YScCl6 (R3, rhombohedral), two-dimensional crystal, N = 2 layers; DFT (PBE) (remark: doubtful: the reference from which the result counts may be unsound); ionization potential: 8.3 eV
Hf3Zr (P-6m2, hexagonal), (11-20) surface, 6.4 Å thick film; DFT (PBE); surface energy: 1.8 J/m²
V2CoNiSiGe (I2_12_12_1, orthorhombic); r2SCAN meta-GGA; net magnetic moment: 0.2 μB per atom
InAl5N6 (Cm, monoclinic), C_{N} center (site 1 of 6), 1 in every 18 substituted; DFT (PBE); computed widest gap near the Fermi level: 2.053 eV; computed gap between filled and empty levels: 0.070 eV
Na2PtH6 (Fm-3m), (110) surface, 10.2 Å film; DFT (PBEsol); surface energy: 0.3 J/m²
CoNiSi4 (P4/mmm), neutral Co vacancy, 24-atom cell; DFT (PBE); mean outward shift of the defect site's first shell of neighbours: -0.015 Å; largest shift of a host atom: 0.260 Å
InGaAlSb3 (Pmm2, orthorhombic); DFT (PBEsol); lattice constant a: 4.426 Å; lattice constant b: 4.429 Å; lattice constant c: 18.83 Å
MgZnO2 (R-3m, rhombohedral), (11-20) surface, 9.0 Å thick film; DFT (PBE); ionization potential: 4.8 eV
Nb4CN2 (I4/mmm, tetragonal), (100) surface, 4.4 Å thick film; DFT (PBE); mean distance to the nearest neighbour: 2.154 Å; distance between the film's outermost nuclei: 2.687 Å; shortest distance between two atoms: 2.118 Å
AlPS4 (I-4, tetragonal), (100) surface, 8.3 Å thick film; DFT (PBEsol); electron affinity: 4.5 eV
Ag2NiSn (Pmn2_1, orthorhombic), (100) surface, 6.8 Å thick film; PET-OMat-S (machine-learned potential); surface energy: 0.7 J/m²
MgZnSe2 (P3m1, trigonal); PBE+D3(BJ) (remark: doubtful: it includes the strain energy of another functional's geometry); formation energy: -0.9 eV per atom
ZnPbNP (P3m1, trigonal), (11-20) surface, 7.5 Å thick film; DFT (PBEsol); density of states within about 0.2 eV of the Fermi level: 0.171 states/eV per atom
BiSbSTe2, P substituting for Te (next to 2 Bi and 1 Sb) in a sheet, 12.5% P; DFT (PBEsol); height between the outermost atoms: 7.016 Å; mean distance from the doped site to its 3 nearest neighbours: 2.664 Å; change in area per atom: -1.611 %
PtCuSn2 (Pnnm, orthorhombic), (010) surface, 10.7 Å thick film; DFT (PBE); mean distance to the nearest neighbour: 2.677 Å; distance between the film's outermost nuclei: 9.282 Å; shortest distance between two atoms: 2.656 Å
Ge, (111) surface, H-passivated thin film, t = 10.0 Å; HSE03; computed smallest direct gap: 0.853 eV